Calculated properties

Within r2SCAN+SOC, Cu₄La₃P₄ (Immm, no. 71) is found to have an electronic density of states near the Fermi level (within about 0.4 eV) of 0.367 states/eV per atom.
MoTi₂ (I4/mmm, no. 139) was studied in HSE06, where its computed electronic band gap equals 0.0 eV.
Within PBEsol, ordered Sn₀.₁₂₅Ge₀.₇₅Si₀.₁₂₅ (Cm, no. 8) is found to have an electronic density of states near the Fermi level (within about 0.4 eV) of 0.082 states/eV per atom.
Within r2SCAN, V₃Si₅Ge (C2, no. 5) is found to have an average volume per atom of 13 Å³/atom.
Within r2SCAN, a Hf-for-Nb substitution (Hf(Nb)) in InCuRhNb (F-43m, no. 216) (1/8 substitution) is found to have an energy of substitution of -0.8 eV.
Within PBEsol+SOC, a Na-for-Ti substitution (Na(Ti)) in geikielite (magnesium titanate) (1/8 substitution) is found to have a total spin magnetic moment of the cell of 3 μB, a largest atomic spin magnetic moment of 0.515 μB and a maximum absolute local orbital moment of 0.005 μB.
a (100)-oriented NiNb₂Ge₂ surface (C2/m, no. 12) (12.8 Å thick) was studied in HSE12s (remark: doubtful: it includes the strain energy of another functional's geometry), where its specific surface energy equals 2.1 J/m^2.
a (001)-oriented Al₁₂Ti surface (Im-3, no. 204) (3.8 Å thick) was studied in r2SCAN, where its E_vac − EF equals 4.2 eV.
Within r2SCAN, a (010)-oriented CaKBrI₂ surface (P2₁/m, no. 11) (9.2 Å thick) is found to have a specific surface energy of 0.2 J/m^2.
Within PBEsol, a (001)-oriented tetragonal gadolinium niobate surface (5.5 Å thick) is found to have a net magnetic moment μ of 1.2 μB/atom.
Within HSE06, a S-for-As substitution (S(As)) in Al₂InP₂As (P6₃mc, no. 186) (1/8 substitution) (remark: doubtful: it includes the strain energy of another functional's geometry) is found to have an energy of substitution of 0.3 eV.
A neutral Sc antisite on the Al site (Sc(Al)) (6-fold site) in Al₅CoSc₃ (Amm2, no. 38) (cell size N_atoms = 36) was studied in LDA, where its electronic density of states near the Fermi level (within about 0.4 eV) equals 0.585 states/eV per atom.
SnCuRhMg (F-43m, no. 216) was studied in rev-vdW-DF2, where its electronic density of states near the Fermi level (within about 0.4 eV) equals 0.478 states/eV per atom.
a (110)-oriented InIrZrMg surface (F-43m, no. 216) (6.9 Å thick) was studied in HSE06 (remark: doubtful: the k-mesh, or the interpolation on it, may be too coarse), where its E_vac − EF equals 3.9 eV.
In₃Ti (I4/mmm, no. 139) was studied in r2SCAN+SOC, where its heat of formation equals -0.1 eV per atom.
Within r2SCAN, a neutral Pt antisite on the Au site (Pt(Au)) (site 1 of 2) in Au₂PtY (I-4m2, no. 119) (cell size N_atoms = 36) is found to have an electronic density of states near the Fermi level (within about 0.4 eV) of 0.311 states/eV per atom.